First-principles data

transition state of the gas-phase reaction Si(CH3)3(N(CH3)2) + SiH3OH → Si(CH3)3(OSiH3) + HN(CH3)2, singlet path; second reactant: a molecular model of a lone silanol, in its smallest model; surface modeled: silica
functional: ωB97X-D3(BJ)
absolute frequency of the imaginary mode: 152 cm^-1
net Hirshfeld charge on the first reactant moiety: 0.35 e

TS of the protolysis WF6(g) + (CH3)3CNH2(g) → W((CH3)3CNH)F5(g) + HF(g), on the S = 0 spin surface
functional: ωB97X-D3(BJ)
absolute frequency of the imaginary mode: 223 cm^-1
net Hirshfeld charge on the first reactant moiety: -0.14 e

transition-state structure for the SiCl2(CH2CH2CH3)(OSiF(OSiH3)2) + HCl channel of the gas-phase SiCl3(CH2CH2CH3) + SiF(OH)(OSiH3)2 reaction, singlet path; second reactant: a molecular model of a silanol beside a fluoride; surface modeled: silica
functional: ωB97X-D3(BJ)
absolute frequency of the imaginary mode: 246 cm^-1
net Hirshfeld charge on the first reactant moiety: -0.08 e

TS of the protolysis WF6(g) + HN(CH3)2(g) → W(N(CH3)2)F5(g) + HF(g), on the S = 0 spin surface
functional: ωB97X-D3(BJ)
absolute frequency of the imaginary mode: 219 cm^-1
net Hirshfeld charge on the first reactant moiety: -0.13 e

the transition state of the gas-phase ligand exchange TaF5 + SiH2Cl2 → TaHF4 + SiHCl2F, singlet path
functional: ωB97X-D3(BJ)
absolute frequency of the imaginary mode: 92 cm^-1
r(Ta–Si) for the extra bond linking the two reactants: 3.02 Å
Mayer bond order of the additional Ta–Si bond between the two reactants: 0.16
net Hirshfeld charge on the first reactant moiety: 0.03 e

transition structure for gas-phase silyl-group transfer between HfF4 and Si2H6 to form Hf(SiH3)F3 and SiH3F, on the S = 0 spin surface
functional: ωB97X-D3(BJ)
absolute frequency of the imaginary mode: 238 cm^-1
r(Hf–Si) for the extra bond linking the two reactants: 2.87 Å
Mayer bond order of the additional Hf–Si bond between the two reactants: 0.25
net Hirshfeld charge on the first reactant moiety: -0.12 e

transition state for gas-phase addition of SiH4 to MoOCl3 to form Mo(SiH3)(OH)Cl3, along the doublet reaction coordinate
functional: ωB97X-D3(BJ)
absolute frequency of the imaginary mode: 1477 cm^-1
r(Mo–H) for the extra bond linking the two reactants: 1.86 Å
Mayer bond order of the additional Mo–H bond between the two reactants: 0.22
net Hirshfeld charge on the first reactant moiety: -0.12 e
net spin population on the first reactant fragment: 1.01

first-order saddle point on the gas-phase potential energy surface for Si(CH3)3(OCH3) + Si(OH)(OSiH3)3 → Si(OH)(CH3)3 + Si(OCH3)(OSiH3)3, singlet path; second reactant: a molecular model of a lone silanol; surface modeled: silica
functional: ωB97X-D3(BJ)
absolute frequency of the imaginary mode: 89 cm^-1
net Hirshfeld charge on the first reactant moiety: 0.09 e

the transition state of the gas-phase abstraction Co(tmeda)Cl2 + CH3 → Co(tmeda)Cl + CH3Cl, triplet path; tmeda: tetramethylethylenediamine
functional: ωB97X-D3(BJ)
absolute frequency of the imaginary mode: 590 cm^-1
r(Co–C) for the extra bond linking the two reactants: 2.06 Å
Mayer bond order of the additional Co–C bond between the two reactants: 0.51
r(Co–H) for the extra bond linking the two reactants: 1.79 Å
Mayer bond order of the additional Co–H bond between the two reactants: 0.19
net Hirshfeld charge on the first reactant moiety: -0.14 e

transition state for gas-phase addition of BH3 to MoOF4 to form MoH(BH2O)F4, singlet PES, step 2/2
functional: ωB97X-D3(BJ)
absolute frequency of the imaginary mode: 147 cm^-1
net Hirshfeld charge on the first reactant moiety: -0.11 e

transition state of the gas-phase abstraction Ru(PhEt)(chd) + CH3 → Ru(cyclo[C(CH2CH2)CHCHCHCHCH])(chd) + CH4, doublet path; PhEt: ethylbenzene, chd: 1,3-cyclohexadiene
functional: ωB97X-D3(BJ)
absolute frequency of the imaginary mode: 1797 cm^-1
net Hirshfeld charge on the first reactant moiety: 0.02 e
net spin population on the first reactant fragment: 0.50

saddle point for the gas-phase GeH4 + Al(CH3)3 → GeH3CH3 + AlH(CH3)2 ligand-exchange reaction, on the S = 0 spin surface
functional: ωB97X-D3(BJ)
absolute frequency of the imaginary mode: 364 cm^-1
r(Ge–Al) for the extra bond linking the two reactants: 2.70 Å
Mayer bond order of the additional Ge–Al bond between the two reactants: 0.30
net Hirshfeld charge on the first reactant moiety: 0.03 e

the transition state of the gas-phase reaction HfI4 + cyclo[OSiH2OSiH2] → Hf(OSiH2OSiH2I)I3, singlet path; second reactant: a molecular model of a siloxane ring of two Si; surface modeled: silica
functional: ωB97X-D3(BJ)
absolute frequency of the imaginary mode: 128 cm^-1
net Hirshfeld charge on the first reactant moiety: 0.09 e

the transition state of the gas-phase ligand exchange WH2Cp2 + Zn(C2H5)2 → WH(C2H5)Cp2 + ZnH(C2H5), singlet path
functional: ωB97X-D3(BJ)
absolute frequency of the imaginary mode: 168 cm^-1
r(W–Zn) for the extra bond linking the two reactants: 2.78 Å
Mayer bond order of the additional W–Zn bond between the two reactants: 0.25
net Hirshfeld charge on the first reactant moiety: 0.09 e

the transition state of the gas-phase ligand exchange MoO2I2 + Al(CH3)3 → MoO2(CH3)I + Al(CH3)2I, singlet path
functional: ωB97X-D3(BJ)
absolute frequency of the imaginary mode: 105 cm^-1
r(O–Al) for the extra bond linking the two reactants: 1.99 Å
Mayer bond order of the additional O–Al bond between the two reactants: 0.38
net Hirshfeld charge on the first reactant moiety: 0.21 e

transition state for the gas-phase abstraction reaction RhCl3 + CH3 → RhCl2 + CH3Cl, doublet path, step 1 of 2
functional: ωB97X-D3(BJ)
absolute frequency of the imaginary mode: 447 cm^-1
r(Rh–C) for the extra bond linking the two reactants: 2.36 Å
Mayer bond order of the additional Rh–C bond between the two reactants: 0.43
net Hirshfeld charge on the first reactant moiety: -0.19 e
net spin population on the first reactant fragment: 1.02

CH3CH2SH + cyclo-(CH2SiH2CH2SiH2) → CH3CH2SSiH2CH2SiH2CH3 transition state (gas phase), singlet path; second reactant: a molecular model of a carbosilane ring of two Si; surface modeled: a low-k organosilicate
functional: ωB97X-D3(BJ)
absolute frequency of the imaginary mode: 965 cm^-1
r(H–Si) for the extra bond linking the two reactants: 1.82 Å
Mayer bond order of the additional H–Si bond between the two reactants: 0.19
net Hirshfeld charge on the first reactant moiety: -0.12 e

transition state of the gas-phase oxidative addition Ir(EtCp) + CH4 → IrH(EtCp)(CH3), triplet PES, step 2/2
functional: ωB97X-D3(BJ)
absolute frequency of the imaginary mode: 774 cm^-1
net Hirshfeld charge on the first reactant moiety: -0.02 e
net spin population on the first reactant fragment: 1.81

transition state of the gas-phase reaction MoO2Br2 + cyclo[NHSiH2NHSiH2] → MoO(cyclo[NSiH2NHSiH2])(OH)Br2, singlet path; second reactant: a molecular model of a silazane ring of two Si; surface modeled: silicon nitride
functional: ωB97X-D3(BJ)
absolute frequency of the imaginary mode: 1257 cm^-1
net Hirshfeld charge on the first reactant moiety: 0.02 e

saddle point for the gas-phase RhCl(CO)2 + AlH3 → RhH(CO)2 + AlH2Cl ligand-exchange reaction, singlet PES, step 2/2
functional: ωB97X-D3(BJ)
absolute frequency of the imaginary mode: 249 cm^-1
r(Rh–Al) for the extra bond linking the two reactants: 2.46 Å
Mayer bond order of the additional Rh–Al bond between the two reactants: 0.40
r(Rh–H) for the extra bond linking the two reactants: 2.22 Å
Mayer bond order of the additional Rh–H bond between the two reactants: 0.15
net Hirshfeld charge on the first reactant moiety: 0.01 e

activated complex of the insertion GeH4(g) + GeH2(g) → GeH3GeH3(g), on the S = 0 spin surface
functional: ωB97X-D3(BJ)
absolute frequency of the imaginary mode: 117 cm^-1
d(Ge–H) of the shorter extra bond linking the two reactants: 2.25 Å
Ge–H Mayer bond order (shorter extra bond linking the reactants): 0.15
Ge–H bond length for the longer additional bond between the two reactants: 2.26 Å
Mayer bond order of the longer additional Ge-H bond between the two reactants: 0.14
net Hirshfeld charge on the first reactant moiety: 0.03 e

the transition state of the gas-phase reaction HfCl4 + cyclo[CH2SiH2CH2SiH2] → Hf(CH2SiH2CH2SiH2Cl)Cl3, singlet path; second reactant: a molecular model of a carbosilane ring of two Si; surface modeled: a low-k organosilicate
functional: ωB97X-D3(BJ)
remark: another of the model's groups binds in the highest saddle, which may lie too low
absolute frequency of the imaginary mode: 173 cm^-1
r(Hf–Si) for the extra bond linking the two reactants: 2.82 Å
Mayer bond order of the additional Hf–Si bond between the two reactants: 0.27
r(Hf–H) for the extra bond linking the two reactants: 2.20 Å
Mayer bond order of the additional Hf–H bond between the two reactants: 0.20
net Hirshfeld charge on the first reactant moiety: -0.12 e

saddle point for the gas-phase WF6 + TiCl4 → WClF5 + TiCl3F ligand-exchange reaction, singlet PES, step 2/2
functional: ωB97X-D3(BJ)
absolute frequency of the imaginary mode: 30 cm^-1
net Hirshfeld charge on the first reactant moiety: -0.03 e

WCl6 + HI → WCl5I + HCl protolysis transition state in the gas phase, on the S = 0 spin surface
functional: ωB97X-D3(BJ)
absolute frequency of the imaginary mode: 726 cm^-1
net Hirshfeld charge on the first reactant moiety: -0.17 e

transition structure for gas-phase silyl-group transfer between MoI4 and SiH4 to form Mo(SiH3)I3 and HI, triplet pathway
functional: ωB97X-D3(BJ)
absolute frequency of the imaginary mode: 513 cm^-1
net Hirshfeld charge on the first reactant moiety: 0.02 e
net spin population on the first reactant fragment: 1.99

TS(NiCl2 + NH3 → NiH(NH2)Cl2, gas-phase oxidative addition), on the S = 0 spin surface
functional: ωB97X-V
absolute frequency of the imaginary mode: 519 cm^-1
net Hirshfeld charge on the first reactant moiety: -0.13 e

the transition state of the gas-phase reaction CoCp2 + Si(NH2)4 → Co(NHSi(NH2)3)Cp + CpH, doublet path; second reactant: a molecular model of an amino group; surface modeled: silicon nitride
functional: ωB97X-D3(BJ)
remark: another of the model's groups binds in the highest saddle, which may lie too low
absolute frequency of the imaginary mode: 1349 cm^-1
r(Co–Si) for the extra bond linking the two reactants: 2.60 Å
Mayer bond order of the additional Co–Si bond between the two reactants: 0.13
r(Co–N) for the extra bond linking the two reactants: 2.00 Å
Mayer bond order of the additional Co–N bond between the two reactants: 0.54
net Hirshfeld charge on the first reactant moiety: -0.17 e

HfI4 + cyclo-(NHSiH2NHSiH2) → Hf(NHSiH2NHSiH2I)I3 transition state (gas phase), singlet path; second reactant: a molecular model of a silazane ring of two Si; surface modeled: silicon nitride
functional: ωB97X-D3(BJ)
absolute frequency of the imaginary mode: 110 cm^-1
net Hirshfeld charge on the first reactant moiety: -0.02 e

transition state of the gas-phase protolysis Mo(CH2CHCH2)Cp(CO)2 + CH3OH → Mo(CH3O)Cp(CO)2 + CH3CHCH2, on the S = 0 spin surface
functional: ωB97X-D3(BJ)
absolute frequency of the imaginary mode: 1230 cm^-1
net Hirshfeld charge on the first reactant moiety: 0.05 e

transition state of the gas-phase reaction Ru(C6H6) + Si(NH2)4 → RuH(NHSi(NH2)3)(C6H6), triplet path; second reactant: a molecular model of an amino group; surface modeled: silicon nitride
functional: ωB97X-D3(BJ)
remark: another of the model's groups binds in the highest saddle, which may lie too low
absolute frequency of the imaginary mode: 1204 cm^-1
net Hirshfeld charge on the first reactant moiety: 0.12 e
net spin population on the first reactant fragment: 1.60

MoO2F2 + HCl → MoO2ClF + HF protolysis transition state in the gas phase, on the S = 0 spin surface
functional: ωB97X-D3(BJ)
absolute frequency of the imaginary mode: 547 cm^-1
net Hirshfeld charge on the first reactant moiety: -0.04 e

transition structure for gas-phase silyl-group transfer between Rh(CH2CHCH2)3 and SiHCl3 to form Rh(CH2CHCH2)2(SiCl3) and CH3CHCH2, on the S = 0 spin surface
functional: ωB97X-D3(BJ)
absolute frequency of the imaginary mode: 749 cm^-1
r(Rh–H) for the extra bond linking the two reactants: 1.56 Å
Mayer bond order of the additional Rh–H bond between the two reactants: 0.51
r(C–Si) for the extra bond linking the two reactants: 2.87 Å
Mayer bond order of the additional C–Si bond between the two reactants: 0.12
net Hirshfeld charge on the first reactant moiety: 0.20 e